DFT results

ordered PdIn0.5Ga0.5 (P2_1)
functional: r2SCAN
permittivity at 633 nm (ε1): -4.6
permittivity at 633 nm (ε2): 29

BaSn6Bi2 (C2/m)
functional: r2SCAN+rVV10
permittivity at 633 nm (ε1): -7.1
permittivity at 633 nm (ε2): 33

Ca2NbPt3Si4 (P-4m2)
functional: r2SCAN
permittivity at 633 nm (ε1): 2.8
permittivity at 633 nm (ε2): 23

Tl2RhF8 (C2/m)
functional: r2SCAN
permittivity at 633 nm (ε1): 2.8
permittivity at 633 nm (ε2): 3.1

MgCuIn2 (P4mm)
functional: r2SCAN
permittivity at 633 nm (ε1): -35
permittivity at 633 nm (ε2): 16

Nb5Pd2 (I4/mmm)
functional: r2SCAN
permittivity at 633 nm (ε1): -0.22
permittivity at 633 nm (ε2): 27

Sr2Pd2As (C2/m)
functional: r2SCAN+rVV10
permittivity at 633 nm (ε1): 3.8
permittivity at 633 nm (ε2): 10

Pr5Ru3Al2 (I2_13)
functional: r2SCAN
permittivity at 633 nm (ε1): 7.1
permittivity at 633 nm (ε2): 27